Simulation summary

cubic NaBr (100) deposited on cubic GeTe (100) | r2SCAN+rVV10 | work of separation per unit area: 0.369 J/m^2 | shortest interatomic distance across the interface: 3.25 Å | interfacial dipole: -0.363 eV
titanium gallium carbide Ti6Ga3C2 (P6_3/mcm) | r²SCAN | formation energy: -0.63 eV atom⁻¹
hexagonal Nb2AlC (0001) deposited on cubic SrO (100) | r2SCAN+rVV10 (remark: this method failed a lab check: work of separation) | work of separation per unit area: 1.08 J/m^2
PbFI/SnS2 bilayer | r2SCAN+rVV10 with HSE06 band edges | conduction band lineup (PbFI measured from SnS2): 0.797 eV
tetragonal Ba4Sb2O (001) deposited on cubic Si (110), lattice match 3 | r2SCAN+rVV10 | work of separation per unit area: 0.989 J/m^2 | shortest interatomic distance across the interface: 2.63 Å | interfacial dipole: -2.06 eV
hexagonal K3Sb (0001) with a body-centered cubic Na (111) overlayer | r2SCAN+rVV10 with HSE06 band edges (remark: this method failed a lab check: a barrier's change between two metals on one substrate) | n-SBH: -0.0719 eV | p-SBH: 0.940 eV
niobium gallium nitride Nb6Ga3N2 (P6_3/mcm) | r²SCAN | magnetic moment per atom: 0.00 Bohr magnetons per atom
tantalum nickel arsenide Ta4NiAs (I422) | r²SCAN | V/N: 16.0 Å^3/atom
dysprosium zirconium phosphide DyZrP2 (R-3m), partner: Al(111), face: (0 0 1) | r2SCAN+rVV10 | work of adhesion to Al(111) (r2SCAN+rVV10): 1.47 J/m^2
zirconium titanium copper oxide Zr2Ti2Cu2O (I4/mmm) | r²SCAN | bulk modulus B0: 149 GPa
Fm-3m K2Se(110) on Cc Ga2Se3(010) | r2SCAN+rVV10 with HSE06 band edges | valence band lineup (K2Se measured from Ga2Se3): -0.485 eV | conduction band lineup (K2Se measured from Ga2Se3): 0.419 eV
orthorhombic perovskite LaCrO3 (001) deposited on cubic Si (110) | r2SCAN+rVV10 | work of separation per unit area: 2.09 J/m^2 | shortest interatomic distance across the interface: 1.72 Å | interfacial dipole: -1.38 eV